Calculated properties

Ti3NbCN3 (space group P4/mmm) was studied in SevenNet-l3i5 (machine-learned potential), where its energy of formation equals -1.39 eV/atom.
Ag3CuCl4 (space group I-42m) (+2.4% biaxial strain in the (100) plane) was studied in PBEsol, where its energy relative to the unstrained cell equals 0.856 meV/atom and its mean in-plane stress, positive in tension equals 0.251 GPa.
Within r²SCAN+rVV10, layered perovskite Sr2VO4 is found to have a density of states within about 0.2 eV of the Fermi level of 0.281 states/eV per atom, a spin polarisation near the Fermi level of 96.42 % and a largest spin moment on one atom of 0.993 μB.
ZnZr (space group P-3m1) (on the lattice of MgZr) was studied in LAK, where its density of states within about 0.2 eV of the Fermi level equals 0.666 states/eV per atom and its mean Fermi velocity equals 3.208 10⁵ m/s.
BaYAgS2Se (space group Cmcm) was studied in r2SCAN, where its volume equals 25.7 Å³/atom.
ScYN2 (space group P4mm) was studied in PBEsol, where its bulk modulus equals 183 GPa.
Within HSE06, BaSrAsI (space group R3m) (-0.8% biaxial strain in the (11-20) plane) is found to have a volume of 38.8 Å³/atom.
Within HSE06, CdZn4Se5 (space group I-4m2) (on the lattice of MgZn4Se5) (remark: without LO-TO splitting) is found to have a top optical phonon of 241 cm-1.
Within LDA, TiRhAu (space group C2/c) is found to have a theoretical band gap of 0.00 eV.
Within PET-OMAD-S+D3(BJ) (machine-learned potential), γ-indium(II) selenide is found to have a volume of 27.3 Å³/atom.
Within PET-OMat-S (machine-learned potential), NbAuLi (space group Cmme) (at 3 GPa) (remark: without LO-TO splitting) is found to have a top optical phonon of 454 cm-1.
HgZn4S4Te (space group R3m) was studied in r²SCAN+rVV10, where its energy of formation equals -0.71 eV/atom.
Within PBEsol, GaAl4As3Bi2 (space group R3m) is found to have a bulk modulus of 56 GPa.
Within EAM (force field), WFe2Ni (space group P4/mmm) (at 2.5 GPa) (remark: doubtful: it relaxed to a cell whose proportions differ from the given one's by over 8%) is found to have a lowest optical phonon at the zone centre (negative if imaginary) of 110.0 cm⁻¹.
LaAu3B (space group Pm-3m) was studied in PBEsol, where its bulk modulus equals 127 GPa.
Mg2LaPd2 (space group Fmmm) was studied in r2SCAN, where its density of states within about 0.4 eV of the Fermi level equals 0.495 states/eV per atom.
Within r2SCAN, Au2In2BiSb (space group P-4m2) is found to have a density of states within about 0.2 eV of the Fermi level of 0.341 states/eV per atom.
Within r2SCAN, CaMg2Pt2 (space group I4/mmm) (on the lattice of CaMg2Au2) is found to have a phonon-limited resistivity at 300 K of 8.9 μΩ cm.
Ti2HfC (space group P63/mmc) was studied in PBEsol, where its elastic constant C33 equals 224.2 GPa, its elastic constant C44 equals 49.86 GPa, its Poisson's ratio (Hill average) equals 0.287, its longitudinal speed of sound in a polycrystal equals 5.383 km/s, its transverse speed of sound in a polycrystal equals 2.943 km/s and its elastic Debye temperature equals 397.1 K.
Within HISS, Cd3Hg2Zn2Se7 (space group R3m) is found to have a theoretical band gap of 1.18 eV.
Within HSE06, Ti8Al2BiSb (space group P-1) is found to have a density of states within about 0.4 eV of the Fermi level of 0.589 states/eV per atom and a highest zone-centre vibration of the computed cell of 315.3 cm⁻¹.
MgCd2As2 (space group P-3m1) was studied in MACE-MPA-0 (machine-learned potential), where its volume equals 23.1 Å³/atom.
TeSeO6 (space group R-3) was studied in r2SCAN, where its volume equals 10.4 Å³/atom.
Within PET-OMAD-S (machine-learned potential), In2GaAlP3Sb (space group Cm) (+1% biaxial strain in the (001) plane) is found to have a lowest optical phonon at the zone centre (negative if imaginary) of 53.83 cm⁻¹.
HfNi2Cu3 (space group Cmmm) was studied in HSE06, where its theoretical band gap equals 0.00 eV.
KGaSnSeS3 (space group P1) was studied in HSE06, where its lowest optical phonon at the zone centre (negative if imaginary) equals 58.39 cm⁻¹.
Within MS0, BaSr2SnO (space group P4/mmm) is found to have an energy of mixing from Ba3SnO and Sr3SnO in the Pm-3m structure of 22.69 meV/atom.
Within PBEsol, K2CuBr (space group Cmcm) is found to have a lowest optical phonon at the zone centre (negative if imaginary) of 22.61 cm⁻¹.
Ba3Mg2As4 (space group C2/m) (at 1.5 GPa) was studied in PET-OMAD-S+D3(BJ) (machine-learned potential), where its lowest optical phonon at the zone centre (negative if imaginary) equals 75.12 cm⁻¹.
Within PBEsol, RbLi2As (space group R-3m) is found to have a bulk modulus of 21 GPa.
RbLiGa2S4 (space group I-4) (+3% biaxial strain in the (100) plane) was studied in HSE06, where its lattice constant c equals 9.399 Å, its density equals 3.001 g/cm³, its mean distance to the nearest neighbour equals 2.443 Å, its longest distance from Ga to its first shell of neighbours equals 2.355 Å and its strain normal to the (100) plane equals -2.303 %.
Within PBEsol, Ir2MgGa (space group Fm-3m) is found to have a phonon-limited resistivity at 300 K of 2.9 μΩ cm.